{"formula": "OsSb2 (osmium diantimonide)", "case": "(100)-cut slab, approximately 9 Å thick", "xc": "GGA-PBEsol", "work function Φ [eV]": 4.64}
{"formula": "NaAu2CdGe2(100)", "sg": "Imm2", "case": "slab thickness = 4.3 Å", "xc": "GGA-PBEsol", "work function Φ [eV]": 3.20}
{"formula": "θ-Al2Cu(100)", "case": "slab thickness = 9.1 Å", "xc": "GGA-PBEsol", "work function Φ [eV]": 4.18}
{"formula": "MnZn(110)", "sg": "Pm-3m", "case": "slab thickness = 10.4 Å", "xc": "WC", "work function Φ [eV]": 4.74}